Calculated properties

the aqueous conversion of [Ca(C2H4NO2)(H2O)5]⁺ (pentagonal bipyramidal, singlet, ligand bound by 2 carboxyl O) to [Ca(C2H4NO2)(H2O)5]⁺ (pentagonal bipyramidal, singlet, ligand bound by 1 amine N and 1 carboxyl O) (ligand, in any protonation state: glycinate) was studied in r²SCAN-D4/SMD//B3LYP-D4 with no outer waters (remark: not checked against measurements), where its ΔG°(25 °C) equals -0.2 kJ/mol.

Within r²SCAN+rVV10, wurtzite Al₀.₇₅Sc₀.₂₅N containing 8.33 at.% lanthanum relative to total cations (relaxed lattice parameters and positions (zero stress), one Al₃₂Sc₁₂La₄N₄₈ SQS, no configurational averaging) is found to have an effective number of nearest neighbors of N of 3.6 and an average length of bonds to N of 1.951 Å.

gaseous BMe2(NCO) (name: (isocyanato)dimethylborane) was studied in ωB97M-V//ωB97X-D3(BJ) (remark: the ion is at best metastable), where its root-mean-square (RMS) radius of the orbital occupied by the extra electron in the geometry-optimized anion equals 1.9 Å.

Within rev-vdW-DF2, the reaction Ru(acac)(CO)2* → Ru(CO)2* + acac* on Ru/Si-terminated CsCl-type RuSi(110) (acac: acetylacetonate) (remark: the saddle is mainly another motion than the bond's breaking) is found to have a Ru-O bond length in the transition state (breaking bond) of 3.31 Å, an imaginary frequency of the transition state (magnitude, rigid slab) of 97 cm^-1, a net atomic Bader charges summed over the adsorbate in the transition state of -1.53 e and a zero-point energy correction to the forward activation energy of -0.05 eV.

a shorted thin-film capacitor of wurtzite-structured GaN(0001) with N-terminated TaN(111) as top and bottom electrodes (thickness 8 cation planes, B1-TaN strained in plane to the ferroelectric, atomically sharp interfaces, monodomain) was studied in PBEsol on r²SCAN+rVV10 geometries (remark: the same calculation in HSE06 missed its lab check; an electrode reconstructed; in GaN, electron barriers came out too high and hole barriers too low), where its n-type Schottky barrier with polarisation pointing away from the interface equals 0.93 eV, its electron Schottky barrier height with polarization pointing toward the interface equals 0.65 eV, its hole barrier Φ_h at the interface with negative bound polarization charge equals 0.99 eV and its hole SBH at the interface on the head side of the polarization vector equals 1.27 eV.

Within LAK on r²SCAN geometries, an O atom (bonded to 4 Zn; 3.89 Å from the defect) at an O vacancy (charge 0; the missing O was bonded to 4 Zn; nearest metals Zn at 1.5 Å, Zn at 1.6 Å, Zn at 2.3 Å, Zn at 2.4 Å and Zn at 3.6 Å) in a-GaZnO (Ga:Zn = 1:5) (remark: such values missed their lab check; a learned potential made the glass) is found to have an electric quadrupole coupling constant C_Q of the O-17 nucleus of 1.78 MHz.

An O atom (bonded to 1 In, 1 Ga and 1 Zn; 3.36 Å from the defect) at interstitial H (charge +1; as a hydroxyl; nearest metals Zn at 2.4 Å, In at 2.5 Å, Zn at 2.8 Å, Zn at 2.9 Å and Ga at 3.2 Å) in amorphous InGaZnO4 of low density (4.75 g/cm³) was studied in r²SCAN (remark: not checked against measurements; a learned potential made the glass; includes a lasting rearrangement of the glass; without the cell's charged background, about 0.2 eV higher per unit of positive charge; with the core hole its sign may differ), where its O 1s binding energy shift in the initial-state approximation, relative to the O mean in the pristine film equals 0.42 eV and its ΔE_B(O 1s, initial state) with respect to the same site in the defect-free cell equals -0.06 eV.

Within one-shot HSE06 on r²SCAN+rVV10 orbitals and geometries, a slab model of the monoclinic ZrO₂ (1̄01) surface (P21/c, free-standing, 8 cation layers) (H₂O uptake: 5 per 35 Å² per face) (remark: not checked against measurements) is found to have an E_rel w.r.t. monoclinic P21/c bulk and H₂O(g) at 0 K of -165.6 meV per cation.

NO → N + O (gas phase) was studied in CCSD(T)//ωB97X-D3(BJ) (remark: not checked against measurements), where its bond dissociation energy at 0 K equals 6.35 eV.

Within r²SCAN ΔSCF on HSE06 geometries, a Ge atom (bonded to 2 O at 1.78 Å and 2 Ge at 2.42 to 2.46 Å; 1.0 Å into the Ge from the interface) in a stack of nitrided GeO2 on Ge(001) (remark: atoms' shifts narrowly missed their lab check; one small model of the interface) is found to have a ΔBE(Ge 2p) vs. the mean in the Ge interior of 0.93 eV.

The F–Cu complex (FO–CuZn) in zinc oxide (ZnO) (charge +1, Cs symmetry, local vibrational mode: the highest of 2, in a phonon gap) was studied in HSE06 at r²SCAN's lattice (remark: its lab check passed, but had no case like this), where its harmonic vibrational wavenumber equals 288 cm^-1.

The etch step (*O)3HfF + HCl(g) → (*O)2HfClF···*OH (HCl adding across the Hf-O back bond; Hf in place of the reacting Si atom) on hydroxylated (101) face of α-cristobalite (SiO₂) bearing 4.9 Q³ silanols per nm² (cell area 1.63 nm²) was studied in HSE06-D3(BJ)//r²SCAN+rVV10 (remark: not checked against measurements; a lower adsorbed state, with the proton already passed, may exist), where its reactant adsorption energy (negative if bound) equals -0.44 eV.

SiIN(C(CH₃)(NCH₃))(CH₃)_ad → Me-amd_ad + SiI_ad at the (100) surface of Ni₂Si (δ phase, Ni-terminated, b < a < c) (Me-amd: N,N'-dimethylacetamidinate) was studied in harmonic transition-state theory on r²SCAN+rVV10//rev-vdW-DF2 (remark: the same calculation in rev-vdW-DF2 missed its lab check on barriers; a bond is so stretched that an adsorbate may be little more than its pieces), where its lg(k_rev/s⁻¹) at 300 °C, site-normalised, unit coverages equals 6.7.

Within r²SCAN-D4//ωB97X-D3(BJ), the gas-phase ion-pair formation e⁻ + GaMe3(OH2) → GaMe3⁻ + H2O⁺ + e⁻ (remark: not checked against measurements) is found to have a 0 K thermochemical threshold energy of 12.82 eV.

A Ti atom occupying a Ga lattice site (TiGa) in gallium nitride (GaN) (charge 0, spin 1/2, about Cs symmetry, nucleus: Ti with 4 N at 1.99 to 2.04 Å, part of the defect and with the most spin) was studied in DD-PBE0 on HSE06 geometries, where its spin density integrated over the atom's Voronoi cell equals 0.872 electrons.

The O–F complex (Oᵢ–Fᵢ) in zinc-blende SiGe (F4̄3m) (an ordered alloy, charge -1, Cs symmetry, local vibrational mode: the 3rd highest of 7 found about its light atoms, mainly a stretch of Si-F) was studied in HSE06 at r²SCAN's lattice (remark: the defect has a further local mode, which wasn't calculated), where its harmonic vibrational frequency (64-site supercell, single k-point) equals 464 cm^-1.

Within PBEsol ΔSCF on r²SCAN+rVV10 geometries, a Cl atom (in Cl2Si; bonded to Si; accepting 2 H bonds from N; one of 2 alike) of the adsorbed product of the step N-H* + N-SiCl3* → (N)2SiCl2* + HCl (earlier: SiCl4 binds at N-H and loses Cl as HCl) on (0001) face of beta-Si₃N₄ bearing 6.0 NH₂ and 6.0 NH species per square nanometre (θ = 0.67 nm⁻²) (remark: not checked against measurements; the product may have lower forms) is found to have a Cl 2p3/2 core-electron binding energy shift (ΔCEBE) relative to Cl bound to Si in an isolated SiCl₄ molecule of -3.14 eV.

The etch step *TiCl + *Cl → TiCl2(g) (the Ti is an adatom, and takes Cl from the terrace) on Ti(0001) with 5.1×10¹⁴ Cl/cm² on its terrace (1.19 nm² supercell) was studied in RPBE//r²SCAN+rVV10 (remark: not checked against measurements; its electronic state is in doubt; r2SCAN+rVV10's magnetism here may be an artefact; the open-shell product is less sure; the saddle may be that of another motion), where its maximum energy climb along the path through desorption, from any state to a later one equals 3.57 eV.

Within r²SCAN+rVV10, wurtzite Al₀.₇₅Sc₀.₂₅N with Zn on 6.25% of the cation sites and compensating vacancies on 2.08% of the N sites (relaxed lattice parameters and positions (zero stress), one Al₃₃Sc₁₂Zn₃N₄₇ SQS, no configurational averaging) is found to have a cell volume normalized per cation site of 22.81 Å3, a ratio of the c to the a lattice parameter of 1.556 and a mean u parameter of 0.3900.

A C atom (in C6H14NSi; bonded to H, N and 2 C; one of 2 alike) of reacted SiH3(NiPr2) (split into C6H14NSi (on Ru) and 3 × H (on Ru)) on bare (0001)-oriented ruthenium surface (θ = 0.99 nm⁻²) was studied in PBEsol ΔSCF on r²SCAN+rVV10 geometries (remark: not checked against measurements; other products may be lower; the hole is probably overscreened in this small cell; a charge-transfer final state, so the main line may lie higher), where its core-level C 1s binding-energy shift (relative to C bonded to H, N and 2 C in gaseous SiH3(NiPr2), after adding the adsorbate-free surface's work function) equals -0.38 eV.

Co(EtCp)2 adsorbed on Al/Co-terminated CoAl(110) precovered with 1.9 CH3CH(CH2)CH3 per nm² (1.6 nm² cell) was studied in optB88-vdW//rev-vdW-DF2 (remark: the same calculation in rev-vdW-DF2 missed its lab check on clean surfaces; the program warned about an electronic state), where its chemisorption or physisorption energy (negative if bound) equals -1.61 eV and its shift in adsorption energy vs. the clean surface (positive if weaker) equals 0.04 eV.

RhCl(PF₃)⁺ → RhCl⁺ + PF₃ (gas phase) was studied in ωB97M-V//ωB97X-D3(BJ) (remark: not checked against measurements), where its energy of dissociation at 0 K equals 1.97 eV.

gaseous Co(acac)2 (name: bis(acetylacetonato)cobalt) was studied in ωB97X-D3(BJ), where its Hirshfeld charge q(Co) equals 0.43 e, its Hirshfeld charge on each acetylacetonato ligand equals -0.21 e, its Hirshfeld ρ_s(Co) equals 2.70 and its Hirshfeld spin population on each acetylacetonato ligand equals 0.15.

In the lab, Pt3Ag (Pm-3m) shows a = 3.9 Å (AuCu3 I type (L1_2)). Within RPBE, L12 Pt3Ag (Pm-3m) is found to have a unit cell dimension a of 4.028 Å.

Within HSE, Hf adatom defect on a suspended 1T-SnS₂ monolayer (remark: depends on the cell's size; the same atoms are lower as another defect; a charge is only barely stable; such values missed their lab check) is found to have a (1−/0) level relative to the valence band maximum of 2.34 eV, a (1−/0) level's depth below the conduction band minimum of 0.19 eV and a vacuum-aligned ε(0/-1) of -5.11 eV.

Within LAK on r²SCAN geometries, a hydroxyl's H at interstitial H (charge +1) in amorphous In-Ga-Zn oxide (In:Ga:Zn = 1:1:2) (remark: such values missed their lab check, which had only other elements; a learned potential made the glass; some sites include a lasting rearrangement of the glass) is found to have an arithmetic mean of the ²H C_Q magnitudes at 23 sites of 0.244 MHz, a minimum magnitude of the ²H quadrupolar coupling constant C_Q over 23 sites of 0.151 MHz, a largest absolute ²H quadrupole coupling constant C_Q among 23 sites of 0.308 MHz, a ²H NQCC (C_Q) magnitude scatter (1σ, N = 23 sites) of 0.046 MHz, a site-averaged ²H NMR quadrupolar coupling magnitude C_Q (4 sites whose oxygen is bonded to 1 gallium and 1 zinc neighbours) of 0.242 MHz and a site-averaged ²H NMR quadrupolar coupling magnitude C_Q (5 sites whose oxygen is bonded to 2 indium and 1 zinc neighbours) of 0.245 MHz.

Mo(CH₂CHCHCH) adsorbed on the Mo (110) facet was studied in rev-vdW-DF2, where its minimum Mo-Mo bond length between adsorbate and surface equals 2.40 Å, its d_min(C–Mo), adsorbate C to surface Mo equals 2.19 Å, its longest carbon-carbon bond length in the adsorbate equals 1.50 Å and its Mo–C bond length in the adsorbate equals 2.61 Å.

Within LAK on r²SCAN geometries, an O atom (bonded to 2 In and 1 Ga; to 1 In and 2 Ga without the defect; 3.32 Å from the defect) at interstitial H (charge -1; as a hydroxyl; nearest metals Zn at 2.5 Å, In at 2.6 Å, In at 2.6 Å, Zn at 2.9 Å and Ga at 3.0 Å) in amorphous phase of In-Ga-Zn-O with 2:2:1 cation stoichiometry (remark: such values missed their lab check; a learned potential made the glass; metals trap two of the electrons, and in HSE06 such forms are almost never as stable as charge +1; includes a lasting rearrangement of the glass; the sign means little, as η is near 1) is found to have an electric quadrupole coupling constant C_Q of the O-17 nucleus of 3.96 MHz.

An O atom (bonded to 3 Ga; 3.13 Å from the defect) at an O vacancy (charge 0; the missing O was bonded to 1 Ga and 3 Zn; nearest metals Zn at 1.5 Å, Ga at 1.5 Å, Zn at 2.0 Å, Zn at 2.3 Å and Zn at 3.4 Å) in amorphous phase of In-Ga-Zn-O with 1:3:6 cation stoichiometry was studied in r²SCAN (remark: such values missed their lab check; a learned potential made the glass), where its electric quadrupole coupling constant C_Q of the O-17 nucleus equals 5.33 MHz and its asymmetry parameter η of the electric field gradient tensor equals 0.59.

the gas-phase electron-impact dissociative ionization Zn(OH) + e⁻ → OH⁺ + Zn + 2e⁻ was studied in r²SCAN-D4//ωB97X-D3(BJ) (remark: not checked against measurements), where its 0 K thermochemical threshold energy equals 14.92 eV.

Within transition-state theory on rev-vdW-DF2//r²SCAN+rVV10, MoO2Cl2 adsorbed on a full inhibitor layer of aniline (bound by aniline → C6H6N* + ½ H2; 2.0 per nm²), less one molecule per cell, on W (110), bare (1.48 nm² supercell, gas pressure 10 Pa) (remark: not checked against measurements; with estimated vibrations) is found to have a common logarithm of the fraction of sites occupied by the intact molecule at equilibrium at 400 °C, disregarding reactions of 0.0.

The reaction HfCl4 → HfCl3* + Cl* at a full inhibitor layer of butanethiol (bound by BuSH → C4H9S* + H*; 2.5 per nm²), less one molecule per cell, on bare (100) face of TiC (surface cell area 1.21 nm²) was studied in r²SCAN+rVV10, where its Hf–Cl distance between the reacting atoms in the transition state equals 3.68 Å, its Hf–Ti distance between the reacting atoms in the transition state equals 3.27 Å and its Cl–C distance between the reacting atoms in the transition state equals 2.95 Å.